DFT results

Task: estimate the r2SCAN result for the (20-1) surface of Hf5TiN5 in C2/m.
Answer: γ_surf 1.67 J/m²

Q: What does r2SCAN give for the (201) surface of Be1 Pd1 in P213?
A: The γ_surf is 1.69 J/m².

Task: estimate the r2SCAN result for the (10-13) surface of AgSc(TeO3)2 in P-3m1 (remark: may be polar).
Answer: γ_surf 0.36 J/m²

Q: What does r2SCAN give for the (100) surface of B5 N3 O3 in Ama2 (remark: may be polar)?
A: The γ_surf is 4.16 J/m².